Calculated properties

We ran scalar-relativistic r2SCAN on the La + Pb system (two neutral atoms in free space) (lowest electronic state found, classical scattering by the repulsive part of the potential, by centre-of-mass energy) (remark: not checked against measurements) and found that its momentum-transfer cross section at 100 eV is 6.46 Å², its momentum-transfer cross section at 300 eV is 4.11 Å², its momentum-transfer cross section at 1000 eV is 2.37 Å² and its momentum-transfer cross section at 3000 eV is 1.32 Å².